Simulation summary

crystal & symmetry & system & functional & result \\
\hline
pabstite (BaSnSi3O9) & - & chromium substitutional on tin & HSE06 & transition level ε(0/+) measured from the VBM 0.46 eV; transition level ε(0/+) measured down from the CBM 5.34 eV; transition level ε(-/0) measured from the VBM 2.14 eV; transition level ε(-/0) measured down from the CBM 3.65 eV \\
Al$_7$BN$_8$ & Cm, #8 & point defect Ta$_\text{Al}$, Wyck. 4b, frac. coords. 0.34 0.24 0.17 & r2SCAN with HSE06 band edges & transition level ε(+/2+) measured from the VBM 3.23 eV; transition level ε(+/2+) measured down from the CBM 1.85 eV; transition level ε(0/+) measured from the VBM 3.64 eV; transition level ε(0/+) measured down from the CBM 1.45 eV; transition level ε(-/0) measured from the VBM 4.28 eV; transition level ε(-/0) measured down from the CBM 0.81 eV \\